Calculated properties

Compound  Symmetry  System  Functional  Remark  Result
tetragonal W2CoPtNi2  P4mm  -  DFT (PBEsol)  -  volume per atom 12.9 Å3/atom
Sr2Fe4GeP3  Amm2  -  r2SCAN+rVV10  -  DOS within ~0.2 eV of EF 0.537 states/eV per atom
trigonal Cd6TeS5  P31m  -  PET-OMat-S+D3(BJ) (machine-learned potential)  -  K0 54 GPa
Fe3Zn  Immm  -  vdW-DF-cx  -  magnetic moment per atom 1.65 μB/atom
trigonal Sn6Ge5C  P3m1  -  PET-MAD-S 1.6 (machine-learned potential)  -  G_Hill 24.28 GPa; Young's modulus (Voigt–Reuss–Hill average) 62.89 GPa; elastic constant C11 77.70 GPa; elastic constant C12 34.46 GPa; elastic constant C13 31.72 GPa; elastic constant C33 115.3 GPa
rhombohedral RaPtCl6  R-3m  -  r2SCAN meta-GGA  -  formation enthalpy -1.47 eV per atom
monoclinic AuBi3O6  P2/m  -  r2SCAN meta-GGA  -  G_Hill 30.83 GPa; Young's modulus (Voigt–Reuss–Hill average) 83.06 GPa; Poisson's ratio (Voigt–Reuss–Hill average) 0.347; isotropic aggregate VP 3.652 km/s; transverse wave speed cT in a polycrystalline solid 1.768 km/s
C6H10Cl4N4Pd  P-1  -  MACE-MPA-0 (machine-learned potential)  doubtful: it includes the strain energy of another functional's geometry  formation enthalpy -0.24 eV per atom
orthorhombic Be2Ag4SiGeTe8  Amm2  -  MS1  -  DOS within ~0.4 eV of EF 0.198 states/eV per atom
trigonal Sn3SeTe2  P-3m1  -  DFT (PBEsol)  -  formation enthalpy -0.34 eV per atom
RbMgAgTe2  I-4m2  -  PET-MAD-S 1.6 (machine-learned potential)  -  K0 22 GPa
TaGeW2Si2  Amm2  -  PET-OMAD-S (machine-learned potential)  -  volume per atom 14.9 Å3/atom
monoclinic Bi2ScS4Cl  C2/m  1.5 GPa  r2SCAN meta-GGA  -  volume per atom 22.7 Å3/atom
monoclinic Ga5AlP2Sb4  C2  (001) biaxial strain, ε = -1.6%  DFT (PBEsol)  -  volume per atom 25.0 Å3/atom
orthorhombic Ta3FePt  Cmme  -  MACE-MPA-0 (machine-learned potential)  without LO-TO splitting  highest-frequency Γ mode without LO–TO splitting 186 cm⁻¹
orthorhombic Cu2CdGeS4  Aem2  -  HSE06 hybrid DFT  -  formation enthalpy -0.50 eV per atom